HfSiC2 [P3m1, no. 156] (fixed TiSiC2 cell) was studied in GGA-PBEsol, where its mean distance to the nearest neighbour equals 1.876 Å and its mean distance from the Hf site to its 4 nearest neighbours equals 2.036 Å.
Within GGA-PBEsol, silver lead pyrophosphate [P-1, no. 2] (-3% [100] uniaxial strain, lateral dimensions fixed) is found to have a mean distance to the nearest neighbour of 1.727 Å, a shortest distance from O to its first shell of neighbours of 1.514 Å and a longest distance from O to its first shell of neighbours of 1.636 Å.